Simulation summary

With DFT-LDA, we obtain for Ga2Al4Sb5As [Cm, no. 8] a mh* (harmonic average over directions) of 0.120 m0.
Calculations on HfSn4Se10 [P-3m1] (-1% biaxial strain in the (0001) plane) with r2SCAN+rVV10 yield a mh* (harmonic average over directions) of 0.306 m0.
With TASK, we obtain for C8H6I4 [P-1, no. 2] (pressure: 1.5 GPa) a mh* (harmonic average over directions) of 0.969 m0.
With WC, we obtain for copper tin chloride (CuSnCl3) [Pm, no. 6] (remark: doubtful) a mh* (harmonic average over directions) of 1.570 m0.